Computed values

Calculations on an O atom (neighbours In at 2.11 Å (which has 6 O), In at 2.16 Å (6 O), Zn at 2.27 Å (5 O), In at 2.32 Å (6 O)) in amorphous indium gallium zinc oxide with an atomic ratio of In:Ga:Zn = 3:2:1 (defect-free, quenched sample 3) with LAK ΔSCF on r2SCAN geometries (remark: not checked against measurements; a learned potential made the glass) yield a core-level O 1s binding-energy shift (relative to its element's mean in the defect-free film) of -0.52 eV.
Calculations on the reaction Rh(acac)(cod)* → Rh(cyclo[CH2CH2CHCHCH2CHCHCH])(acac)* + H* on Rh(111) precovered with 5.1 O per nm² (1.57 nm² cell, acac: acetylacetonate, cod: 1,5-cyclooctadiene) with r2SCAN+rVV10//rev-vdW-DF2 (remark: the same calculation in rev-vdW-DF2 missed its lab check on clean surfaces' barriers; any barrier to entering the layer is left out; the slab's lower magnetic state isn't used) yield an energy of the transition state relative to the gas-phase reactant of -1.85 eV.
Calculations on oxygen interstitial (O_i) in amorphous Ga-Zn oxide with Ga:Zn = 1:2 (at a site where it rests at charge 0 as a peroxide ion, with O bonded to Zn at 1.96 Å, Ga at 1.98 Å, and O bonded to Ga at 1.89 Å, Zn at 2.08 Å, Fermi level at the conduction band minimum, against ½O2) with HSE06 (relaxed in HSE06) (remark: a learned potential made the glass; not checked against measurements, and a related check on crystals missed; one site in one model) yield a formation energy (charge 0) of 1.15 eV, a formation energy (charge -1) of -0.55 eV and a formation energy (charge -2) of -2.17 eV.
With G0W0@ωB97X-D3(BJ)//ωB97X-D3(BJ), we obtain for gaseous ZnEt(NMe2) (name: (dimethylamido)(ethyl)zinc) (remark: not checked against measurements) a binding energy of occupied level 8 (counted from the highest, with levels of like energy grouped) of 14.5 eV, a binding energy of occupied level 9 (counted from the highest, with levels of like energy grouped) of 15.0 eV, a binding energy of occupied level 10 (counted from the highest, with levels of like energy grouped) of 15.0 eV, a binding energy of occupied level 11 (counted from the highest, with levels of like energy grouped) of 15.2 eV, a binding energy of occupied level 12 (counted from the highest, with levels of like energy grouped) of 16.6 eV and a binding energy of occupied level 13 (counted from the highest, with levels of like energy grouped) of 16.6 eV.
Calculations on the O atom (of those within 4 Å) whose 1s level changes most at an O vacancy (charge 0) in amorphous indium gallium zinc oxide with an atomic ratio of In:Ga:Zn = 3:1:2 with LAK with a full core hole on r2SCAN geometries (remark: such values missed their lab check; a learned potential made the glass; some sites may ionize in a larger cell; some sites include a lasting rearrangement of the glass) yield a centroid of the O K-edge absorption (over 528 to 548 eV, with 1 eV broadening, calibrated to ZnO's measured peak, mean over 24 sites) of 538.45 eV, a centroid of the O K-edge absorption (over 528 to 548 eV, with 1 eV broadening, calibrated to ZnO's measured peak, lowest of 24 sites) of 538.12 eV, a centroid of the O K-edge absorption (over 528 to 548 eV, with 1 eV broadening, calibrated to ZnO's measured peak, highest of 24 sites) of 538.98 eV, a scatter (1σ) of the centroid of the O K-edge absorption (over 24 sites) of 0.21 eV, a centroid of the O K-edge absorption (over 528 to 548 eV, with 1 eV broadening, calibrated to ZnO's measured peak, mean over the 5 sites where it's bonded to 3 In and 1 Zn) of 538.44 eV and a centroid of the O K-edge absorption (over 528 to 548 eV, with 1 eV broadening, calibrated to ZnO's measured peak, mean over the 5 sites where it's bonded to 1 In, 1 Ga and 2 Zn) of 538.46 eV.
With RPBE on r2SCAN geometries, we obtain for vacancy-assisted rhodium migration in W [#223] (on W's site, paired with a vacancy of W) (remark: not checked against measurements) a migration barrier (in all three dimensions) of 3.13 eV, a top of the highest hop in which the guest moves (above the lowest guest-vacancy pair) of 2.76 eV and a solute-vacancy binding energy (positive if they attract) of 0.27 eV.
With r2SCAN, we obtain for an O atom (bonded to 2 Ga and 1 Zn; 3.44 Å from the defect) at an O vacancy (charge +2; the missing O was bonded to 2 Ga and 1 Zn; nearest metals Ga at 1.6 Å, Ga at 2.4 Å, Zn at 2.8 Å, Ga at 3.4 Å and Ga at 3.6 Å) in non-crystalline Ga-Zn oxide of metal composition Ga:Zn = 5:1 (remark: such values missed their lab check; a learned potential made the glass) a quadrupole coupling C_Q of ¹⁷O of 6.00 MHz and a field-gradient asymmetry η of 0.53.
With DD-r2SCAN, we obtain for the P_Si–Be_Si complex in 4H-SiC (in its lowest form at each charge) (remark: not checked against measurements) a relaxation volume (charge 0) of -2.7 Å³, a slope of the formation energy with tensile biaxial strain in the (001) plane (charge 0) of 86 meV/%, a slope of the formation energy with tensile strain under uniaxial stress along [100] (charge 0, minimum over orientations) of 21 meV/% and a slope of the formation energy with tensile strain under uniaxial stress along [100] (charge 0, maximum over orientations) of 42 meV/%.
With DD-RSH-CAM + a hydrogenic model with r2SCAN's band mass, we obtain for the Au_i defect in In3AlAs4 [#215] (an ordered alloy) (remark: a lower state may be missing; spin-orbit coupling matters here, and is left out; less sure for a partly filled d or f shell; this method missed its lab check) a transition level above valence band (+1/0) of 1.15 eV and a transition level below conduction band (+1/0) of 0.00 eV.
Calculations on an O atom (bonded to 4 In; 2.45 Å from the defect) at an O vacancy (charge +2; the missing O was bonded to 3 In and 1 Zn; nearest metals In at 2.2 Å, In at 2.3 Å, Zn at 2.7 Å, In at 2.7 Å and In at 3.4 Å) in amorphous In-Zn oxide (In:Zn = 5:1) with r2SCAN (remark: such values missed their lab check; a learned potential made the glass) yield a quadrupole coupling C_Q of ¹⁷O of 2.72 MHz and a field-gradient asymmetry η of 0.39.
Calculations on an O vacancy with added NH near the interface of orthorhombic Hf0.5Zr0.5O2(100) on amorphous Al2O3 (0.0 Å into the amorphous Al2O3 from interface 1) with HSE06 (remark: one site in one model; the passivant doesn't stay bonded at the defect; this method missed its lab check) yield an isotropic N-14 hyperfine coupling of the atom with the most spin (charge state +3) of 33.1 MHz.
With transition-state theory on r2SCAN+rVV10, we obtain for the reaction Si-C + CH3OH → Si-OCH3 + H-C of one molecule with one Si-C bond in carbon-bridged OSG (SiCOH) with bridging CH2:O = 1:3 (model Si32C16O48H32) (at one 1.86 Å bond picked as typical, with the attacked Si bonded to 2 O and 2 C, and the leaving C to 2 H and 2 Si at angles of 108°, 110° and 118° to the bond) (remark: not checked against measurements; the glass is a bond-switching model; no tunnelling or back reaction) a log10 of the prefactor in s⁻¹ (including the zero-point term, 900 °C) of 11.7.
Calculations on Zn on Ti's site in tetragonal SrTiO3 [I4/mcm] (net spin 1 μB at charge -1 and 0 μB at charge -2) with DD-r2SCAN + one-dimensional multiphonon theory with HSE06 coupling (remark: one charge is never the lowest (negative U); depends on the cell's size; may include a distortion of the host itself; from an extrapolated curve; other routes probably dominate; such values missed their lab check badly, and real capture can be far faster) yield a direct multiphonon capture cross-section at 300 K (hole capture at charge -2) of 3e-15 cm².
With transition-state theory on r2SCAN+rVV10, we obtain for the etch step (*O)3Si(OH) + HF(g) + H2O(g) → (*O)3SiF + H2O(g) + H2O(g) (HF replacing OH, with H2O as the proton's relay) on OH-terminated α-cristobalite SiO2(101) (4.9 single silanols/nm²) (1.63 nm² cell) (remark: this method missed its lab check on barriers; a lower path may exist) a log10 of the rate constant of crossing the barrier in s⁻¹ (from the adsorbed state, 25 °C) of -7.0, a log10 of the rate constant of crossing the barrier in s⁻¹ (from the adsorbed state, 250 °C) of 2.2 and a log10 of the rate constant of crossing the barrier in s⁻¹ (from the adsorbed state, 600 °C) of 7.1.
With RPBE//rev-vdW-DF2, we obtain for the reaction Ru(CH2CHCHCH2)(PhEt)* → Ru(CH2CHCCH2)(PhEt)* + H* on Ru(10-15) precovered with 11.8 H per nm² (1.69 nm² cell, PhEt: ethylbenzene) (remark: it binds differently on the clean surface) an energy of the transition state less that on the clean surface, both relative to the gas of 1.90 eV.
With r2SCAN with HSE06 band edges, we obtain for the Fe_i defect in InAl3As4 [#215] (an ordered alloy) (remark: a lower state may be missing; less sure for a partly filled d or f shell) a transition level above valence band (+2/+1) of 0.58 eV, a transition level below conduction band (+2/+1) of 1.57 eV, a transition level above valence band (+1/0) of 1.40 eV and a transition level below conduction band (+1/0) of 0.75 eV.